{"formula": "niobium(IV) sulfide", "sg": "P-6m2", "case": "P_{S} (site 3 of 4), 1 in 24", "xc": "r²SCAN+D3(BJ)", "electronic density of states near the Fermi level (within about 0.4 eV) [states/eV per atom]": 0.691}
{"formula": "A15 IrTi3", "xc": "TPSS", "electronic density of states near the Fermi level (within about 0.4 eV) [states/eV per atom]": 1.312}
{"formula": "Mo2Si3C5", "sg": "Cm", "case": "V_{Si}^{0} (site 1 of 2), 30-atom cell", "xc": "HSE06", "electronic density of states near the Fermi level (within about 0.4 eV) [states/eV per atom]": 0.231}
{"formula": "Al4NbTi2Ta", "sg": "I4/mmm", "xc": "GGA-PBEsol", "electronic density of states near the Fermi level (within about 0.4 eV) [states/eV per atom]": 0.685, "mixing enthalpy with respect to P4/mmm TiNbAl2 and P4/mmm TaTiAl2 [meV atom⁻¹]": 1.066}